Calculated properties

crystal	symmetry	theory	result
CrTaO4 (chromium tantalum oxide)	P2/c	HSE06	maximum absolute local magnetic moment on Cr (atomic-sphere integration) 2.47 μB
LaPtAl2 intermetallic	Cmcm	r2SCAN	average QTAIM charge of La 1.43 e; average QTAIM charge of Pt -3.87 e; average QTAIM charge of Al 1.22 e